Simulation summary

With PBEsol+SOC, we obtain for tetragonal Y<sub>4</sub>Co<sub>3</sub>Pt (P4/mmm, no. 123) a near-Fermi-level density of states (DOS, window half-width ≈ 0.2 eV) of 0.514 states/eV per atom, a maximum spin magnetic moment on a single atom of 0.715 μB and a largest absolute orbital contribution to an atom's magnetic moment of 0.053 μB.

Calculations on Ga6NP4As (P3m1) with PET-MAD-S 1.6 (machine-learned potential) yield a bulk modulus of 86 GPa.